1. Tl9BiHTe6 [P1, #1], spin-paired calculation: DFT-r2SCAN formation energy -0.28 eV/atom
2. La2ReH6 [Fm-3m, #225]: DFT-r2SCAN formation energy -0.56 eV/atom